Simulation summary

## LaPtB [P213]
r2SCAN meta-GGA results
volume: 18.4 Å³ per atom